DFT results

- Sr2Ga2Ge in C2/m: r2SCAN+D3(BJ)-ATM+SOC density of states within about 0.4 eV of the Fermi energy 0.345 states/eV per atom
- YNi$_{3}$Si$_{2}$ in #194: HSE06 density of states within about 0.4 eV of the Fermi energy 0.400 states/eV per atom
- MoSi2-type Cr$_{2}$Al, nickel replacing chromium (Ni$_{\mathrm{Cr}}$), substituted fraction x = 1/18: PBEsol density of states within about 0.4 eV of the Fermi energy 0.725 states/eV per atom
- Sr$_{2}$CaIr in #62, neutral iridium monovacancy (V$_{\mathrm{Ir}}$), supercell of 32 atoms: OFR2 density of states within about 0.4 eV of the Fermi energy 0.638 states/eV per atom
- Co$_{2}$HfSi$_{2}$ in #139, zirconium replacing hafnium (Zr$_{\mathrm{Hf}}$), substituted fraction x = 1/5: r2SCAN density of states within about 0.4 eV of the Fermi energy 0.478 states/eV per atom
- Sn$_{3}$Si$_{4}$C$_{3}$ in #1: r2SCAN density of states within about 0.4 eV of the Fermi energy 0.179 states/eV per atom
- W$_{3}$Mo$_{4}$ in #139, neutral tungsten monovacancy (V$_{\mathrm{W}}$) (next to 8 Mo), supercell of 35 atoms: SCAN+rVV10 density of states within about 0.4 eV of the Fermi energy 0.530 states/eV per atom
- Mg$_{2}$La$_{3}$Au$_{3}$Sn in #38, gallium replacing magnesium (Ga$_{\mathrm{Mg}}$), substituted fraction x = 1/8: PBEsol density of states within about 0.4 eV of the Fermi energy 0.631 states/eV per atom
- La$_{6}$Sb$_{5}$Se in #12, yttrium replacing lanthanum (Y$_{\mathrm{La}}$) (site 1 of 2), substituted fraction x = 1/18: HSE06 density of states within about 0.4 eV of the Fermi energy 0.195 states/eV per atom
- Sr2CoPdN in P4/mmm, Hf substituting for Sr, 1 in 12: r2SCAN+rVV10+SOC density of states within about 0.4 eV of the Fermi energy 0.452 states/eV per atom
- Ti3In2Se6 in C2/m: PBEsol density of states within about 0.4 eV of the Fermi energy 0.572 states/eV per atom
- Rh2PtAl in I-4m2: HSE03 density of states within about 0.4 eV of the Fermi energy 0.816 states/eV per atom